Computed values

Calculations on ordered Al₀.₅Ga₀.₅F₃ in R-3 (+2.25% biaxial strain in the (0001) plane) with DFT-PBE yield a total energy per atom referenced to zero strain of 0.903 meV per atom and a mean biaxial stress (tension positive) of 1.194 GPa.